cubic Nb<sub>3</sub>Al in Pm-3n, isolated [100] nanowire with a diameter of 0.42 nm, made, AlNb<sub>3</sub> per period, 4 atoms in total
functional: DFT (r2SCAN)
remark: not checked against measurements
energy per atom relative to the bulk crystal at 0 K: 2.756 eV atom⁻¹
excess energy per unit nominal surface area at 0 K: 2.60 J/m2

clean (100) facet of TiC, ordered monolayer of the carboxylic acid C13H26O2 (R-COOH → RCOO* + ½ H2, R = dodecyl), 3.57 molecules/nm², 1 per cell
functional: rev-vdW-DF2
remark: this kind of calculation missed its lab check; such tilts were far too large
inclination of the molecular tails to the surface normal: 50 degrees

bare monoclinic ZrO2(001), ordered monolayer of the amine C8H19N (R-NH2 → RNH2*, R = octyl), 2.48 molecules per nm², 2 per cell
functional: r2SCAN+rVV10 on rev-vdW-DF2 geometries
remark: this kind of calculation missed its lab check; such changes were mostly too negative; the surface may rebuild to a lower form; includes a rearrangement of the surface
work function shift ΔΦ on coating (vacuum-level step, excluding band bending): -1.60 eV

amorphous Ga-Zn-O with Ga:Zn = 1:1, O atom (of those within 4 Å) whose 1s level changes most at an O vacancy (charge 0)
functional: r2SCAN with a full core hole
remark: such values missed their lab check; a learned potential made the glass; some sites include a lasting rearrangement of the glass
onset energy E<sub>onset</sub> of the O K absorption edge at 0.25 Mb (average of the 4 sites with a first coordination shell of 3 Ga, 1 eV broadening, calibrated against the measured ZnO peak): 532.73 eV
mean O K-edge absorption threshold energy over the 6 sites coordinated to 1 Ga and 2 Zn (defined at 0.25 Mb, 1 eV broadening, energy axis calibrated on the measured ZnO peak): 531.87 eV
mean O K-edge absorption threshold energy over the 5 sites coordinated to 1 Ga and 3 Zn (defined at 0.25 Mb, 1 eV broadening, energy axis calibrated on the measured ZnO peak): 532.20 eV
site-averaged O K-edge XANES centroid (32 sites, range 528–548 eV, broadening 1 eV, aligned to the experimental ZnO peak): 538.72 eV
O K-edge XANES centroid energy (min. of 32 sites, range 528–548 eV, broadening 1 eV, calibrated to the expt. ZnO peak): 538.35 eV
max E<sub>centroid</sub> across 32 sites for O K-edge XAS (528–548 eV, 1 eV broadening, calibrated on the measured ZnO peak): 539.08 eV

o-HfO<sub>2</sub> in Pca2<sub>1</sub>, Y<sub>Hf</sub>–N<sub>O</sub> pair, lowest formation energy configuration for each q
functional: hybrid DFT (HSE06)
remark: the supercell may bias an open shell's anisotropy; not checked against measurements
biaxial strain coefficient of the formation energy ((001) plane, tensile strain positive) in charge state +1, Fermi energy at the valence-band maximum: -208 meV/%
strain derivative of the defect formation energy under uniaxial tension along [100], charge state +1, Fermi level at the VBM: -20 meV/%

water-solvated [Ru(NH<sub>3</sub>)<sub>6</sub>(H<sub>2</sub>O)]⁴⁺ cation, capped-trigonal-prismatic coordination, singlet spin state
functional: B3LYP-D4/C-PCM with no outer waters
O-H bond distance (most positive H): 0.974 Å
vibrational zero-point energy: 713.9 kJ/mol
coordination number of ruthenium: 7

BAs (F-43m) with S on 3.12% of the As sites (1.1×10²¹ cm⁻³), periodic array of neutral dopants, at the undoped r2SCAN lattice, no spin-orbit coupling
functional: TASK on r2SCAN geometries
remark: not checked against measurements
VBM energy of the doped crystal relative to the pristine VBM, after alignment at the host cores: -0.095 eV
unfolded spectral weight of the valence band maximum: 98 %
S character at the top of the valence band: 1.2 %
E<sub>C</sub>(doped) − E<sub>C</sub>(undoped) with the host cores aligned: -0.124 eV
conduction-band-edge spectral weight after doping: 96 %
sulfur character of the conduction band edge: 6.2 %

polar orthorhombic (Pca21) ZrO2 with N on 1.56% of the anion sites and Cl on 1.56% of the anion sites, stress-free, Zr32O62NCl cell, uniform polarization reversal through the tetragonal structure
functional: r2SCAN+rVV10
mean anion displacement between the two polarization states, relative to the cations: 0.584 Å
effective charge of an anion over its travel: -1.92 e

amorphous Ga-Zn-O with Ga:Zn = 5:1, Zn atom (bonded to 5 O; to 4 O without the defect; 3.85 Å from the defect) at interstitial H (charge -1; as H on metal; nearest metals Ga at 1.6 Å, Zn at 2.2 Å, Zn at 2.8 Å, Ga at 2.9 Å and Ga at 3.0 Å)
functional: DFT (r2SCAN)
remark: not checked against measurements; a learned potential made the glass; usually not the lowest form at this charge; without the cell's charged background, about 0.2 eV higher per unit of positive charge; with the core hole its sign may differ
initial-state Zn 1s core-level binding energy shift relative to the Zn average in the defect-free film: -0.15 eV
Zn 1s binding energy shift in the initial-state approximation, relative to the same atom without the defect: -0.05 eV

amorphous indium gallium zinc oxide with an atomic ratio of In:Ga:Zn = 2:1:1, In atom (bonded to 5 O at 2.12 to 2.20 Å), pristine, quenched model 8
functional: r2SCAN with semicore states
remark: such values missed their lab check, which had only other elements; a learned potential made the glass
¹¹⁵In C_Q: -94 MHz

As-doped ZnO (P63mc, 2.78% of Zn sites substituted, 1.2×10²¹ cm⁻³), periodic neutral doping, host r2SCAN lattice, single mirror plane at the site, without spin-orbit coupling
functional: TASK on r2SCAN geometries
remark: not checked against measurements; another form is close in energy, and other methods may prefer it
doping-induced shift of the lowest sublevel of the split valence band edge: -0.023 eV
spectral weight carried by the lowest component of the split valence band maximum: 42 %
shift of the second-lowest VBM sublevel (doped − undoped): 0.037 eV
spectral weight in the next-to-lowest level arising from valence band edge splitting: 39 %

vacant O site near the interface of SiO<sub>2</sub> on both polar faces of Al<sub>0.25</sub>Ga<sub>0.75</sub>N, 5.9 Å into the amorphous SiO2 from interface 1, the metal face, (0001), of Al0.25Ga0.75N against SiO2, total charge 0, reaction: among the atoms of Si-Si + H2, a step that breaks H-H and forms Si-H and Si-H
functional: DFT (r2SCAN)
remark: one path at one site in one model; may include a change elsewhere in the stack; the reactants have a lower arrangement; not checked against measurements
reaction energy: -2.89 eV

thermal ALD of CoSi2 on Co/Si-terminated CoSi2(110) from Co(tmeda)Cl2, then SiH3CH3, doses: 10 Pa for 2 s then 100 Pa for 10 s, with 5 s purges, tmeda: tetramethylethylenediamine
functional: a mean-field microkinetic model on optB88-vdW//rev-vdW-DF2 (worse than guessing on published processes)
remark: this model missed its lab check; growth from the precursor alone may be false; the model has no sink for the precursor's carbon, so any that stays limits growth; some by-products' volatility is assumed; no growth of CoSi2, with solid C favoured; that may be false, as this functional puts deposition too far uphill
net Co growth per cycle at 100 °C: 0.027 atoms/nm²
net Si growth per cycle at 100 °C: 0.00 atoms/nm²

gaseous TaCl5(PMe3), name: pentachloro(trimethylphosphine)tantalum
functional: G0W0@ωB97X-D3(BJ)//ωB97X-D3(BJ)
remark: not checked against measurements
binding energy of occupied level 19, counted from the highest, with levels of like energy grouped: 25.2 eV

one HF molecule on free-standing graphene with a trivacancy
functional: r2SCAN+rVV10
remark: r2SCAN+rVV10 missed its lab check on the few such cases measured; the molecule can also react with the sheet
physisorption energy (negative if bound): -0.241 eV

amorphous Ga-Zn-O with Ga:Zn = 2:1, 48 Ga atoms, pristine, quenched model 3
functional: LAK on r2SCAN geometries
remark: such values missed their lab check; a learned potential made the glass
average absolute nuclear quadrupole coupling constant C_Q of ⁷¹Ga across all sites: 15.0 MHz
average absolute nuclear quadrupole coupling constant (C_Q) of ⁷¹Ga for the 37 sites with 4-fold oxygen coordination: 15.0 MHz
average absolute nuclear quadrupole coupling constant (C_Q) of ⁷¹Ga for the 11 sites with 5-fold oxygen coordination: 15.2 MHz